Computed values

formula & symmetry & case & functional & remark & result \\
\hline
clean TiN(100) slab & - & surface Ti atom (bonded to 5 N, and to F of the adsorbate; 0.1 Å above the adsorbate-free surface's top heavy atom) beside reacted hexafluorobutadiene (split into C4F5 (on Ti) and F (on Ti)), adsorbed at an areal density of 0.86/nm² & RPBE ΔSCF on r2SCAN+rVV10 geometries & its lab check passed, but had no case like this; its calibration, in a metal, may not carry over; other products may be lower & Ti 2p3/2 binding energy (referenced to the Fermi level, calibrated to one measured line) 455.57 eV \\
orthorhombic TiSi$_2$ (titanium disilicide) & Fddd & (001)-oriented surface, C54 structure, axes b < a < c, 17.0 Å slab, relaxed in the 1×1 cell, cut between atomic planes 2.13 Å apart, with Ti and Si outermost on both sides, for the Si atom 0.02 Å below the outermost atom & r2SCAN & - & outward displacement from the ideal bulk position -0.03 Å; lateral displacement relative to the bulk-terminated position 0.10 Å; Bader charge -0.63 e; minimum Si-Si distance 2.464 Å \\
amorphous 4:2:3 indium-gallium-zinc oxide & - & Zn atom (bonded to 4 O; 2.64 Å from the defect) at an O vacancy holding one H (charge +1; as H on metal; the missing O was bonded to 3 In; nearest metals In at 2.0 Å, In at 2.5 Å, Zn at 2.8 Å, In at 2.9 Å and In at 3.3 Å) & HSE06 on r2SCAN geometries & such values missed their lab check; a learned potential made the glass & electric quadrupole interaction constant C_Q(⁶⁷Zn) 30.1 MHz \\
tetragonal Pt$_2$Si (diplatinum silicide) & I4/mmm & cleavage along the (100) plane & r2SCAN & this method missed its lab check; leaves out plastic flow and lattice trapping & minimum Griffith mode-I fracture toughness over crack-front directions 0.82 MPa m^0.5; maximum Griffith mode-I fracture toughness over crack-front directions 0.94 MPa m^0.5 \\